DFT results

Calculations on TiWB2 [Amm2] with MS-B86bl (remark: doubtful: it includes the strain energy of another functional's geometry) yield a formation energy from the elements of -0.77 eV atom⁻¹.
Calculations on YNbO4 [I4_1/amd] with LAK (remark: doubtful: it includes the strain energy of another functional's geometry) yield a formation energy from the elements of -3.33 eV atom⁻¹.
Calculations on ordered Mo1.5W0.5OsTe4 [P1] with PBEsol yield a formation energy from the elements of -0.21 eV atom⁻¹.
Calculations on ordered Cd0.6Hg0.4S0.8Se0.2 [I-4m2] with HSE06 yield a formation energy from the elements of -0.58 eV atom⁻¹.
Calculations on Zr4Ru [I4/m] with rev-vdW-DF2 (remark: doubtful: it includes the strain energy of another functional's geometry) yield a formation energy from the elements of -0.26 eV atom⁻¹.
With r2SCAN+rVV10, we obtain for MgGaAs [C2] a formation energy from the elements of -0.41 eV atom⁻¹.
With rVV10, we obtain for an isolated sheet of PbCdSn2S4 [Pm] (1L) a formation energy from the elements of -0.53 eV atom⁻¹.
Calculations on Sc3ZnN [Cmcm] with r2SCAN yield a formation energy from the elements of -1.02 eV atom⁻¹.
With LDA, we obtain for In2Sn7 [P-31m] (remark: doubtful: it includes the strain energy of another functional's geometry) a formation energy from the elements of 0.04 eV atom⁻¹.
With PBEsol, we obtain for Ru2Si [C2/m] a formation energy from the elements of -0.42 eV atom⁻¹.
With AM05, we obtain for YHfCu4 [P4/mmm] (remark: doubtful: it includes the strain energy of another functional's geometry) a formation energy from the elements of -0.10 eV atom⁻¹.
Calculations on an isolated sheet of Ni5SnSe2 [I4/mmm] (1L) with TM (remark: doubtful: it includes the strain energy of another functional's geometry) yield a formation energy from the elements of -0.29 eV atom⁻¹.
With PBEsol, we obtain for SrYAuSe3 [P2_1/m] a formation energy from the elements of -1.49 eV atom⁻¹.
With PBEsol, we obtain for ordered Cd0.6Hg0.4Se0.4Te0.6 [Cm] a formation energy from the elements of -0.32 eV atom⁻¹.
With HSE06, we obtain for Sr2Ag2Ga [C2/c] (remark: doubtful: it includes the strain energy of another functional's geometry) a formation energy from the elements of -0.30 eV atom⁻¹.
With PET-OMat-S (machine-learned potential), we obtain for PtNi2PdGe2Si2 [I4mm] a formation energy from the elements of -0.36 eV atom⁻¹.